Calculated properties

## diffusion of host Ru atoms along the [1-100](11-23) STGB of HCP ruthenium
RPBE results
remark: the same calculation in r2SCAN missed its lab check
v_Ru migration energy, [1-100] direction: 0.93 eV
v_Ru migration energy, [11-2-2] direction: 1.02 eV
energy barrier for migration of ruthenium self-interstitials parallel to [1-100]: 0.66 eV
energy barrier for migration of ruthenium self-interstitials parallel to [11-2-2]: 0.66 eV

## zinc-blende ZnSe (F-43m), antimony-on-selenium substitution (Sb_Se)
HSE06 results
remark: not checked against measurements
full width at half maximum of the emission band at room temperature for electron capture at charge 0: 0.35 eV

## amorphous form of HfF4, reaction Hf* + F* + SiI4(g) → HfI* + SiFI3(g) at a top Hf atom (originally bonded to 6 F), 1.39 nm² surface cell
rev-vdW-DF2//r²SCAN+rVV10 results
remark: not checked against measurements; one site of one small amorphous model
ΔE_uptake of the ligand: -0.13 eV

## hydroxylated (101) face of α-cristobalite (SiO2) bearing 4.9 Q³ silanols per nm², etch step (*O)3GeF + HCl(g) → (*O)2GeClF + *OH (HCl breaking the Ge-O back bond; Ge in place of the reacting Si atom), 1.63 nm² surface cell
HSE06-D3(BJ)//r²SCAN+rVV10 with a CCSD(T) cluster correction results
remark: not checked against measurements
E_ads of the reactant (negative if bound): -0.28 eV
energy change on forming the product from the separated reactants: 0.17 eV

## clean Si(001)-2×1 at an in-plane strain of +3.0%, reaction SiH2Cl2(g) → SiHCl2* + H* (dissociative adsorption) at the two atoms of one dimer (bare Si and bare Si), 2.51 nm² surface cell
r²SCAN+rVV10 results
ΔE_ZPE of the intrinsic activation barrier (adsorbed state → TS): -0.02 eV
zero-point energy correction to the transition-state energy relative to the separated reactants: -0.01 eV
change in zero-point energy on adsorption, before reaction: 0.01 eV
zero-point vibrational contribution to the energy of reaction, with the separated reactants as the zero of energy and the product as the final state: 0.02 eV

## wurtzite GaN (P63mc), hydrogen–sulfur complex (H_i–S_N), q = 0, point group Cs
PBEsol at r²SCAN's lattice results
smallest bond length r(H–Ga) at the defect centre: 1.630 angstrom

## hydroxylated (010)-oriented β-Ga2O3 surface with 5.8 × 10¹⁴ terminal and 5.8 × 10¹⁴ bridging OH per cm², band of the torsion of OH bonded to Ga (the higher in wavenumber of 2 such; 2 modes per cell), cell area 1.4 nm²
PBEsol results
remark: not checked against measurements
infrared band strength per cell for out-of-plane polarisation: 1.2 km/mol

## nitrogen incorporated in place of oxygen in the amorphous InGaZnO4 network, at an O site originally bonded to Ga at 1.88 Å, Zn at 2.06 Å, Ga at 2.15 Å, In at 2.18 Å
r2SCAN results
remark: a learned potential made the glass; not checked against measurements, and a related check on crystals missed; a single hole may be bound too weakly; one site in one model; may include the glass's own relaxation
(0/-) CTL below the CBM: 0.61 eV
(0/-) CTL above the VBM: 0.64 eV

## amorphous In-Ga oxide (In:Ga = 1:1), In atom (neighbours O at 2.07, 2.10, 2.15, 2.21 and 2.21 Å; nearest metal Ga at 3.15 Å; 2.45 Å from the defect) at an O vacancy (charge +1; the missing O was bonded to 3 In and 1 Ga; nearest metals Ga at 2.1 Å, In at 2.1 Å, In at 2.3 Å, In at 2.5 Å and Ga at 3.3 Å)
r2SCAN results
remark: not checked against measurements; a learned potential made the glass; this method's Ga and In couplings were 30 to 70% too small in two measured radicals; the isotropic part lacks core polarization; this form is never the stable one in HSE06
Fermi contact term for ¹¹⁵In: 210 MHz
¹¹⁵In HFCC (smallest-magnitude principal component): 204 MHz
A_mid(¹¹⁵In) (hyperfine principal value of intermediate magnitude): 206 MHz
principal hyperfine parameter Aii of ¹¹⁵In (largest in magnitude): 220 MHz

## Mo (Im-3m), ledge along [1-11] on the (110)-oriented surface, one atomic layer in height, derived from (5 4 -1) without reconstruction, steps separated by terraces of width 11.5 Å
PBEsol results
remark: the same calculation in r2SCAN+rVV10 missed its lab check
step energy per repeat unit along the edge: 455 meV
step line energy: 168.1 meV/Å

## gaseous GaF2(OH), name: difluoro(hydroxo)gallium
ωB97X-D3(BJ) results
Hirshfeld charge on Ga: 0.78 e
Hirshfeld charge on each F atom: -0.29 e
Hirshfeld (stockholder) charge of coordinated OH: -0.19 e

## gas-phase dissociative electron attachment e⁻ + Al(EtCp)Me2 → Al(EtCp)Me + CH3⁻
ωB97M-V//ωB97X-D3(BJ) results
remark: not checked against measurements
Eth (thermochemical, 0 K): 3.35 eV

## amorphous In-Ga-Zn oxide (In:Ga:Zn = 10:1:1), O atom (bonded to 4 In at 2.13 to 2.38 Å), defect-free, quenched sample 4
LAK on r²SCAN geometries results
remark: such values missed their lab check; a learned potential made the glass; the sign means little, as η is near 1
¹⁷O quadrupolar coupling constant C_Q: -2.85 MHz

## amorphous Ti20Si80, melt-quenched, atoms at rest
LDA + Kubo-Greenwood on PBEsol geometries results
remark: the same calculation in r2SCAN missed its lab check on glasses; such Si-rich glasses come out far too low; a learned potential made the glass
electrical resistivity in the T → 0 limit: 139 μΩ·cm

## lead impurity at the CSL Σ9 (221)[1-10] symmetric tilt boundary in fcc gold, area per solute atom of 0.77 nm²
r2SCAN results
remark: not checked against measurements
E_seg^FS (substitutional site in bulk Au → most stable site on either fracture surface, negative = bound): -1.49 eV

## surface-fluorinated monoclinic HfO2(-111) (F areal density 18.3 nm⁻²), one impact of a neutral 25 eV Ar atom, incident along the normal, on a line that passes 1.14 Å from F 1.0 Å above the top and 1.30 Å from Hf 0.5 Å below the top, slab at 0 K
r²SCAN molecular dynamics results
remark: not checked against measurements; one trajectory, not a mean
KE of reflected Ar: 3.08 eV
E_out/Ein for reflected Ar: 12.3 %
angle of reflection θr of Ar relative to the normal: 23 deg
scattering angle of reflected Ar relative to the incident direction: 157 deg